Computed values

We ran PET-MAD-S 1.6 (machine-learned potential) on monoclinic ordered Pd₃Te₀.₅Se₃.₅ (Cm) (remark: doubtful: it includes the strain energy of another functional's geometry) and found that its energy relative to the composition-weighted average of Pd₃Te₄ and Pd₃Se₄ in their R3̄m forms is 4.054 meV per atom.